Calculated properties

Crystal, Symmetry, Case, Method, Remark, Result
beta-gallium sesquioxide, -, "P_{O}, 3-fold Ga-coordinated O site, mean distance 1.91 Å, total magnetic moment 1 μB for q = +2 and 0 μB for q = +1, metastable configuration for q = +1", HISS + one-dimensional multiphonon theory with HSE06 coupling, "one charge is never the lowest (negative U); other routes probably dominate; such values missed their lab check badly, and real capture can be far faster", direct multiphonon capture cross-section at 300 K (electron capture at charge +2) 1.8e-18 cm²
amorphous Al2O3 on amorphous InGaZn4O7, -, O atom (bonded to 2 Al at 1.84 to 1.85 Å and 1 In at 2.13 Å; 3.7 Å from the defect's centre; 1.6 Å into the amorphous Al2O3 from the interface) at an O vacancy with added 2 H (charge +4; 0.3 Å into the amorphous InGaZn4O7 from the interface) in a stack, r²SCAN ΔSCF on HSE06 geometries, atoms' shifts narrowly missed their lab check; one small model of the interface; includes a wider rearrangement of the stack; an unsure alignment; atoms move off their sites; the passivant doesn't stay bonded at the defect, core-level O 1s binding-energy shift (relative to the mean line inside the amorphous Al2O3 without the defect) 0.62 eV
gaseous SbCl3(thf), -, name: trichloro(tetrahydrofuran)antimony, ωB97M-V//ωB97X-D3(BJ), -, Cl 3p share of the orbital emptied by vertical ionization 48 %; Sb 5p share of the orbital emptied by vertical ionization 20 %; Sb 5s share of the orbital emptied by vertical ionization 19 %; O 2p share of the orbital emptied by vertical ionization 7 %; root-mean-square radius of the orbital emptied by vertical ionization 2.3 Å
amorphous In-Ga-Zn oxide (In:Ga:Zn = 1:4:1), -, "O atom (bonded to 2 Ga and 1 Zn; to 1 In, 2 Ga and 1 Zn without the defect; 2.42 Å from the defect) at interstitial H (charge +1; as a hydroxyl; nearest metals Zn at 2.5 Å, Ga at 2.6 Å, In at 2.6 Å, Ga at 2.8 Å and Ga at 2.8 Å)", r²SCAN, "not checked against measurements; a learned potential made the glass; includes a lasting rearrangement of the glass; without the cell's charged background, about 0.2 eV higher per unit of positive charge; with the core hole its sign may differ", initial-state O 1s binding-energy shift (relative to its element's mean in the defect-free film) -0.30 eV; initial-state O 1s binding-energy shift (relative to the same atom without the defect) -0.23 eV
wurtzite aluminium nitride, P6₃mc, "B_{Al}–B_{Al} pair, charge +1, spin 1/2, about C1 symmetry, nucleus: B with 3 N at 1.52 Å, part of the defect, 2.84 Å from the atom with the most spin", HSE06, -, quadrupole coupling eQVzz/h of ¹¹B 3.75 MHz; field-gradient asymmetry η 0.01; net spin on the atom (in its Voronoi cell) 0.004 electrons; net p spin on the atom (in its PAW sphere) -0.003 electrons
Mo (molybdenum), Im3̄m, "complex of substitutional Cu_Mo with off-centre F_Mo, 108-site supercell, pair separation 2.38 Å, lattice-site separation 3.15 Å, no common host neighbors, F coordinated by 4 Mo", r²SCAN, -, change in the relaxation volume on pairing -0.1 Å³; largest displacement of a host atom 0.05 Å; Bader charge of Cu -0.35 e; shortest Cu-Mo distance 2.61 Å; displacement of Cu off the lattice site 0.30 Å; Bader charge of F -0.80 e
aqueous Si–N hydrolysis of the SiF₃-NHSi(NH₂)₃ cluster model of SiN_x with water as the attacking species, -, "associative mechanism, in pure water, 3 extra water molecules treated explicitly", ωB97M-V/SMD//B3LYP-D4, this method missed its lab check; ωB97M-V's Si-N barriers are far below those from measured etch rates, "Gibbs energy barrier at 25 °C (largest rise from the reactants or any minimum reached first) 56.4 kJ/mol; log10 of the Eyring rate per bond in s⁻¹ (25 °C, in pure water) 2.9"
amorphous SiO₂ with a surface OH density of 4.1 nm⁻², -, "band of the O-H stretch of hydrogen-bonded OH bonded to Si (the 2nd highest in wavenumber of 3 such; one mode per cell) at the reacting site before the step O-H* + (O)2Hf(NEtMe)2* → (O)3Hf(NEtMe)* + HNEtMe (earlier: Hf(NEtMe)4 binds at O-H and loses NEtMe as HNEtMe, then the grafted group loses NEtMe as HNEtMe to another O-H), lateral cell size 1.5 nm²", PBEsol, "one small patch, and a learned potential made the glass", mean length of the stretching bonds 0.992 Å